DFT results

Formula & Symmetry & Theory & Result \\
\hline
MgHg₂CdTe₄ & I4̄2m, No. 121 & HSE06 & computed least direct gap 1.06 eV; density 6.23 g/cm³; energy above competing phases 8 meV/atom \\
Mg2TeSe & P-4m2 & HSE06 & computed least direct gap 2.82 eV \\